Simulation summary

Nb5Te4 (I4/m), Mg substituting for Nb (7-fold site), 1 in 15 / r²SCAN / electronic density of states near the Fermi level (within about 0.4 eV): 0.421 states/eV per atom
Sr4CaZn (No. 123) / GGA-PBEsol / ΔEf: -0.04 eV/atom